DFT results

1. Pnma Ni3B(010) on R-3m MgAl2Se4(0001): r2SCAN+rVV10 shortest film–substrate distance 2.27 Å, interface dipole (ID) 0.62 eV
2. rhombohedral SrZrN<sub>2</sub>(10-14)/trigonal GeO<sub>2</sub>(10-11) interface: r2SCAN+rVV10 shortest film–substrate distance 1.80 Å
3. cubic LaH<sub>2</sub>(111)/cubic CaF<sub>2</sub>(111) interface: r2SCAN+rVV10 shortest film–substrate distance 2.37 Å, interface dipole (ID) 0.40 eV
4. cubic HfRu(100)/tetragonal NiSi<sub>3</sub>P<sub>4</sub>(100) interface: r2SCAN+rVV10 shortest film–substrate distance 2.23 Å, interface dipole (ID) -1.21 eV
5. tetragonal Sn(100)/orthorhombic LaBO<sub>3</sub>(011) interface: r2SCAN+rVV10 shortest film–substrate distance 2.27 Å, interface dipole (ID) 1.23 eV
6. I4/mmm MoSi2(110) on P41212 TeO2(110): r2SCAN+rVV10 shortest film–substrate distance 1.70 Å, interface dipole (ID) -0.03 eV
7. orthorhombic V<sub>3</sub>B<sub>4</sub>(001)/TiO<sub>2</sub>(100) (P4<sub>2</sub>/mnm) interface: r2SCAN+rVV10 shortest film–substrate distance 1.85 Å, interface dipole (ID) -1.43 eV
8. P63/mmc Cd(0001) on Pca21 ZrO2(210): r2SCAN+rVV10 shortest film–substrate distance 2.32 Å, interface dipole (ID) 0.20 eV
9. cubic Fe<sub>3</sub>Si(111)/hexagonal Sc<sub>2</sub>O<sub>2</sub>S(0001) interface: r2SCAN+rVV10 shortest film–substrate distance 1.93 Å, interface dipole (ID) 0.39 eV
10. cubic ScRh<sub>3</sub>(100)/tetragonal WO<sub>3</sub>(001) interface: r2SCAN+rVV10 shortest film–substrate distance 2.10 Å, interface dipole (ID) -1.49 eV
11. tetragonal Ti<sub>2</sub>N(110)/trigonal TiS<sub>2</sub>(0001) interface: r2SCAN+rVV10 shortest film–substrate distance 2.32 Å, interface dipole (ID) -2.37 eV
12. tetragonal Ti<sub>5</sub>Te<sub>4</sub>(100)/monoclinic Ba<sub>2</sub>TiO<sub>4</sub>(10-1) interface: r2SCAN+rVV10 shortest film–substrate distance 1.95 Å, interface dipole (ID) 1.41 eV
13. cubic Cu(111)/monoclinic Y<sub>2</sub>Si<sub>2</sub>O<sub>7</sub>(110) interface: r2SCAN+rVV10 shortest film–substrate distance 2.07 Å, interface dipole (ID) 1.05 eV
14. orthorhombic IrSi(011)/rhombohedral InSe(0001) interface: r2SCAN+rVV10 shortest film–substrate distance 2.58 Å, interface dipole (ID) 0.48 eV
15. P21212 Pd7Se4(010) on R-3m Bi2Se3(0001): r2SCAN+rVV10 shortest film–substrate distance 2.40 Å, interface dipole (ID) 0.01 eV
16. hexagonal La(0001)/monoclinic MgGeO<sub>3</sub>(11-1) interface: r2SCAN+rVV10 shortest film–substrate distance 2.34 Å, interface dipole (ID) -0.84 eV
17. tetragonal HfSiS(001)/cubic BeSe(110) interface: r2SCAN+rVV10 shortest film–substrate distance 2.15 Å, interface dipole (ID) -0.22 eV
18. Cmcm BaPd(010) on I4/mcm KN3(112): r2SCAN+rVV10 shortest film–substrate distance 2.92 Å, interface dipole (ID) 1.02 eV
19. cubic ZrRh<sub>3</sub>(111)/hexagonal MoS<sub>2</sub>(0001) interface: r2SCAN+rVV10 shortest film–substrate distance 2.31 Å, interface dipole (ID) -0.26 eV
20. monoclinic Nb<sub>2</sub>Se(001)/cubic InP(110) interface: r2SCAN+rVV10 shortest film–substrate distance 2.62 Å, interface dipole (ID) -1.01 eV
21. hexagonal SrAg<sub>5</sub>(0001)/tetragonal Ba<sub>2</sub>SnO<sub>4</sub>(001) interface: r2SCAN+rVV10 shortest film–substrate distance 2.39 Å, interface dipole (ID) 2.10 eV
22. P42/mnm IrO2(100) on Fm-3m PoO2(110): r2SCAN+rVV10 shortest film–substrate distance 1.96 Å, interface dipole (ID) 2.32 eV
23. hexagonal PdTe(10-10)/cubic Ba<sub>2</sub>MgWO<sub>6</sub>(110) interface: r2SCAN+rVV10 shortest film–substrate distance 2.01 Å, interface dipole (ID) 1.39 eV
24. cubic VN(100)/trigonal MgI<sub>2</sub>(0001) interface: r2SCAN+rVV10 shortest film–substrate distance 3.45 Å, interface dipole (ID) 0.20 eV
25. cubic LaPt<sub>2</sub>(111)/cubic Li<sub>2</sub>O(111) interface: r2SCAN+rVV10 shortest film–substrate distance 2.60 Å, interface dipole (ID) 2.55 eV
26. TiSi<sub>2</sub>(001) (Fddd)/tetragonal BaMoO<sub>4</sub>(001) interface: r2SCAN+rVV10 shortest film–substrate distance 1.74 Å, interface dipole (ID) 0.66 eV
27. tetragonal PdHg(111)/cubic CaO(100) interface: r2SCAN+rVV10 shortest film–substrate distance 2.30 Å, interface dipole (ID) 1.76 eV
28. P4/mmm CoPt(001) on R3c BiFeO3(11-20): r2SCAN+rVV10 shortest film–substrate distance 1.93 Å, interface dipole (ID) 0.18 eV
29. cubic VN(100)/cubic SnF<sub>3</sub>(100) interface: r2SCAN+rVV10 shortest film–substrate distance 2.10 Å, interface dipole (ID) -0.78 eV
30. cubic Cr(100)/hexagonal K<sub>3</sub>P(0001) interface: r2SCAN+rVV10 shortest film–substrate distance 3.43 Å, interface dipole (ID) 1.76 eV
31. cubic TaN(100)/rhombohedral Ba<sub>3</sub>V<sub>2</sub>O<sub>8</sub>(01-12) interface: r2SCAN+rVV10 shortest film–substrate distance 2.12 Å, interface dipole (ID) 0.94 eV
32. cubic Pt(111)/monoclinic Cu<sub>2</sub>SiS<sub>3</sub>(010) interface: r2SCAN+rVV10 shortest film–substrate distance 2.25 Å, interface dipole (ID) 0.84 eV